Simulation summary

According to PBEsol, a (001) slab of arsenopyrite-type IrN2 (thickness t = 6.9 Å) (remark: doubtful) has a γ_surf of 0.5 J/m². At the HSE06 level, a (100) slab of tetragonal Ag4TeO5 (I4/m) (thickness t = 12.4 Å) (remark: doubtful: it includes the strain energy of another functional's geometry) shows a γ_surf of 1.0 J/m². At the HSE06 level, a (110) slab of tetragonal W5V4Nb (P4/mmm) (thickness t = 8.7 Å) (remark: doubtful: it includes the strain energy of another functional's geometry) shows a γ_surf of 3.1 J/m². According to HSE06, a (11-20) slab of rhombohedral WRaF6 (R-3m) (thickness t = 11.4 Å) (remark: doubtful: it includes the strain energy of another functional's geometry) has a γ_surf of 0.2 J/m². At the PET-OMAD-S (machine-learned potential) level, a (100) slab of tetragonal Ag2PtY (I4/mmm) (thickness t = 6.0 Å) shows a γ_surf of 1.6 J/m². According to HSE06, the (10-10) surface of TaMnGe (P-62m) (11.1 Å film) (remark: doubtful: it includes the strain energy of another functional's geometry) has a γ_surf of 2.4 J/m². At the PBEsol level, a (100) slab of tetragonal HgCd2SSe2 (I-4m2) (thickness t = 8.5 Å) shows a γ_surf of 0.3 J/m². At the vdW-DF-cx level, a (11-20) slab of rhombohedral NiPt2Co (R-3m) (thickness t = 4.0 Å) (remark: doubtful: it includes the strain energy of another functional's geometry) shows a γ_surf of 2.8 J/m². At the vdW-DF3-opt1 level, a (001) slab of monoclinic In6NiRh5 (P2/m) (thickness t = 6.8 Å) (remark: doubtful: it includes the strain energy of another functional's geometry) shows a γ_surf of 1.3 J/m². According to PBEsol, a (10-10) slab of hexagonal Ga3RhCa3Ge2 (P-62m) (thickness t = 11.9 Å) has a γ_surf of 1.0 J/m². At the EAM (force field) level, a (001) slab of orthorhombic Pd7Fe2 (Fmmm) (thickness t = 11.6 Å) shows a γ_surf of 1.7 J/m². At the PBEsol level, the (10-10) surface of Hf2As (P-62m) (18.7 Å film) shows a γ_surf of 1.6 J/m². At the r2SCAN level, a (010) slab of orthorhombic FeNb8 (Fmmm) (thickness t = 4.8 Å) shows a γ_surf of 2.5 J/m². According to PBEsol, the (100) surface of AlBiO4 (Cmmm) (13.0 Å film) has a γ_surf of 1.4 J/m². According to r2SCAN, a (001) slab of orthorhombic ZnTi2O (Cmcm) (thickness t = 4.1 Å) has a γ_surf of 1.4 J/m². According to GAM, a (11-20) slab of rhombohedral Zn2Cd2S3Te (R3m) (thickness t = 6.1 Å) (remark: doubtful: it includes the strain energy of another functional's geometry) has a γ_surf of 0.2 J/m². According to HISS, a (110) slab of orthorhombic WTaN2 (Cmc2_1) (thickness t = 4.1 Å) (remark: doubtful: it includes the strain energy of another functional's geometry) has a γ_surf of 2.8 J/m². At the HSE06 level, the (110) surface of Pd4AgO8 (C2/m) (10.4 Å film) (remark: doubtful: it includes the strain energy of another functional's geometry) shows a γ_surf of 1.0 J/m². At the PBEsol level, the (010) surface of Sr3Al2Ge2 (Immm) (9.6 Å film) shows a γ_surf of 0.9 J/m². According to PBEsol, a (110) slab of tetragonal Cu2ScY (P4/mmm) (thickness t = 9.4 Å) has a γ_surf of 1.3 J/m². At the r²SCAN+D3(BJ) level, a (100) slab of tetragonal Y4CS3 (I4/mmm) (thickness t = 8.1 Å) shows a γ_surf of 0.9 J/m². At the TM level, a (001) slab of orthorhombic Ga2CoTi (Cmcm) (thickness t = 9.2 Å) (remark: doubtful: it includes the strain energy of another functional's geometry) shows a γ_surf of 2.2 J/m². At the PBEsol level, a (11-20) slab of trigonal Sn4CuAu2Co (P3m1) (thickness t = 4.1 Å) shows a γ_surf of 0.9 J/m². According to r²SCAN+SOC, a (11-20) slab of hexagonal SnPd (P6_3/mmc) (thickness t = 4.1 Å) (remark: doubtful: it includes the strain energy of another functional's geometry) has a γ_surf of 0.9 J/m². At the LDA level, a (11-20) slab of hexagonal NiCo (P-6m2) (thickness t = 6.1 Å) (remark: doubtful: it includes the strain energy of another functional's geometry) shows a γ_surf of 3.1 J/m². At the HSE03+SOC level, the (110) surface of Rb2TaF2Br4 (C2/m) (5.9 Å film) (remark: doubtful: it includes the strain energy of another functional's geometry) shows a γ_surf of 0.0 J/m². At the r2SCAN level, a (010) slab of monoclinic BiSO3F (P2_1/m) (thickness t = 3.5 Å) shows a γ_surf of 0.4 J/m². At the r²SCAN+rVV10 level, the (110) surface of MgZrNi2Bi2 (I-42d) (6.6 Å film) shows a γ_surf of 1.4 J/m². At the rev-vdW-DF2 level, a (101) slab of tetragonal Mo4WNb5 (P4/mmm) (thickness t = 12.5 Å) (remark: doubtful: it includes the strain energy of another functional's geometry) shows a γ_surf of 3.4 J/m². At the LDA level, the (110) surface of bcc Fe (Im-3m) (7.9 Å film) shows a γ_surf of 3.2 J/m². Measurements on Fe (Im-3m) find a mean surface energy of 1.95 J/m² (in ultra high vacuum or helium). According to r2SCAN, the (10-10) surface of BaTiV2O8 (P-3m1) (9.5 Å film) has a γ_surf of 1.1 J/m². According to MS0, a (11-20) slab of trigonal GaBNP (P3m1) (thickness t = 7.9 Å) (remark: doubtful: it includes the strain energy of another functional's geometry) has a γ_surf of 1.1 J/m².